Crystal & Symmetry & Case & Theory & Remark & Result \\
\hline
monoclinic HfO2 & P21/c & Ta on Hf's site next to Y on Hf's site, charge 0 & r2SCAN meta-GGA & such values missed their lab check & initial-state O 1s core-level binding energy shift relative to the pristine crystal for an atom 0.6 Å from the defect center 0.23 eV; initial-state O 1s BE shift vs. pristine bulk (one atom at 2.4 Å from the defect center, lower-valued of 2 distinct environments there) -0.31 eV; initial-state ΔE$_{B}$(O 1s) w.r.t. perfect crystal (one atom at r = 2.4 Å from defect center, higher-valued of 2 site types at this r) 0.31 eV; initial-state O 1s core-level binding energy shift relative to the pristine crystal for an atom 2.5 Å from the defect center -0.32 eV; initial-state O 1s core-level binding energy shift relative to the pristine crystal for an atom 2.8 Å from the defect center 0.57 eV; initial-state O 1s core-level binding energy shift relative to the pristine crystal for an atom 2.9 Å from the defect center 0.15 eV \\
magnesia & - & scandium-vacancy pair (ScMg–VO), charge +1 & r2SCAN meta-GGA & such values missed their lab check & mean initial-state O 1s binding energy shift of 4 atoms at 2.3 Å from the defect centre, relative to the pristine crystal 0.93 eV; average initial-state O 1s core-level shift (CLS, binding-energy scale) from pristine bulk for 4 atoms in the shell 3.2 Å from the defect center, lower in value of the shell's 2 environments 0.40 eV; initial-state ΔE$_{B}$(O 1s) w.r.t. perfect crystal (one atom at r = 3.2 Å from defect center, higher-valued of 2 site types at this r) 0.88 eV; initial-state O 1s core-level binding energy shift relative to the pristine crystal for an atom 3.8 Å from the defect center 0.38 eV \\
HfZrO4 & Pc & F on O's site next to Y on Hf's site, polar orthorhombic phase, Hf and Zr in alternate (001) planes, charge -2, on the O site with 2 Zr at 2.04 to 2.16 Å and 1 Hf at 2.13 Å & r2SCAN meta-GGA & such values missed their lab check & initial-state ΔE$_{B}$(O 1s) w.r.t. perfect crystal (one atom at r = 3.2 Å from defect center, higher-valued of 2 site types at this r) -0.14 eV; initial-state O 1s core-level binding energy shift relative to the pristine crystal for an atom 3.3 Å from the defect center -0.36 eV; initial-state O 1s core-level binding energy shift relative to the pristine crystal for an atom 3.4 Å from the defect center -0.31 eV; initial-state O 1s core-level binding energy shift relative to the pristine crystal for an atom 3.5 Å from the defect center -0.18 eV; initial-state O 1s core-level binding energy shift relative to the pristine crystal for an atom 3.7 Å from the defect center -0.24 eV; initial-state O 1s core-level binding energy shift relative to the pristine crystal for an atom 3.8 Å from the defect center 0.03 eV \\
HfSiO4 & I41/amd & B on Si's site next to interstitial H, charge 0 & r2SCAN meta-GGA & such values missed their lab check & initial-state O 1s core-level binding energy shift relative to the pristine crystal for an atom 1.4 Å from the defect center 0.17 eV; initial-state O 1s core-level binding energy shift relative to the pristine crystal for an atom 1.5 Å from the defect center -0.05 eV; initial-state O 1s core-level binding energy shift relative to the pristine crystal for an atom 1.8 Å from the defect center -0.14 eV; initial-state O 1s core-level binding energy shift relative to the pristine crystal for an atom 2.1 Å from the defect center -0.10 eV; initial-state O 1s core-level binding energy shift relative to the pristine crystal for an atom 2.8 Å from the defect center 0.20 eV; initial-state O 1s core-level binding energy shift relative to the pristine crystal for an atom 2.9 Å from the defect center 0.02 eV \\
monoclinic ZrO2 & P21/c & Cl on O's site next to F on O's site, charge 0, on the O site with 3 Zr at 2.05 to 2.16 Å & r2SCAN meta-GGA & such values missed their lab check & initial-state O 1s BE shift vs. pristine bulk (one atom at 3.7 Å from the defect center, lower-valued of 2 distinct environments there) 0.08 eV; initial-state ΔE$_{B}$(O 1s) w.r.t. perfect crystal (one atom at r = 3.7 Å from defect center, higher-valued of 2 site types at this r) 0.19 eV; initial-state O 1s core-level binding energy shift relative to the pristine crystal for an atom 4.0 Å from the defect center 0.00 eV; initial-state O 1s core-level binding energy shift relative to the pristine crystal for an atom 5.6 Å from the defect center 0.37 eV \\
C-type yttria & - & fluorine-germanium pair (FO–GeY), charge -2, on the Y site with 6 O at 2.25 to 2.33 Å & r2SCAN meta-GGA & such values missed their lab check & initial-state O 1s core-level binding energy shift relative to the pristine crystal for an atom 2.9 Å from the defect center -0.09 eV; initial-state chemical shift of the oxygen 1s binding energy with respect to the defect-free host, averaged over 2 atoms 3.1 Å from the defect centre (3rd of 3 environments at that distance in descending order of value) -1.00 eV; initial-state ΔE$_{B}$(O 1s) w.r.t. perfect crystal (one atom at r = 3.1 Å from defect center, 2nd highest value of 3 site types at this r) -0.44 eV; initial-state O 1s core-level binding-energy shift relative to the perfect crystal (single atom 3.1 Å from the defect center, highest value among 3 inequivalent sites at that distance) -0.37 eV; initial-state O 1s core-level binding energy shift relative to the pristine crystal for an atom 3.2 Å from the defect center -0.08 eV; initial-state O 1s core-level binding energy shift relative to the pristine crystal for an atom 3.4 Å from the defect center -0.39 eV \\
alpha-aluminum oxide & - & carbon-hafnium pair (CAl–HfAl), charge +2 & r2SCAN meta-GGA & such values missed their lab check & mean initial-state O 1s binding energy shift of 3 atoms at 1.8 Å from the defect centre, relative to the pristine crystal 0.16 eV; mean initial-state O 1s binding energy shift of 3 atoms at 2.1 Å from the defect centre, relative to the pristine crystal 3.25 eV; mean initial-state O 1s binding energy shift of 3 atoms at 3.3 Å from the defect centre, relative to the pristine crystal 0.59 eV; mean initial-state O 1s binding energy shift of 3 atoms at 4.2 Å from the defect centre, relative to the pristine crystal 0.80 eV; mean initial-state O 1s binding energy shift of 2 atoms at 4.3 Å from the defect centre, relative to the pristine crystal 0.95 eV \\
quartz (silicon dioxide) & No. 154 & boron-magnesium pair (BSi–MgSi), charge -1 & r2SCAN meta-GGA & such values missed their lab check & initial-state O 1s core-level binding energy shift relative to the pristine crystal for an atom 1.5 Å from the defect center -0.13 eV; initial-state O 1s core-level binding energy shift relative to the pristine crystal for an atom 2.4 Å from the defect center -0.55 eV; initial-state O 1s core-level binding energy shift relative to the pristine crystal for an atom 2.5 Å from the defect center -0.43 eV; initial-state O 1s BE shift vs. pristine bulk (one atom at 2.6 Å from the defect center, lower-valued of 2 distinct environments there) -2.74 eV; initial-state ΔE$_{B}$(O 1s) w.r.t. perfect crystal (one atom at r = 2.6 Å from defect center, higher-valued of 2 site types at this r) 0.44 eV; initial-state O 1s core-level binding energy shift relative to the pristine crystal for an atom 2.9 Å from the defect center -0.31 eV \\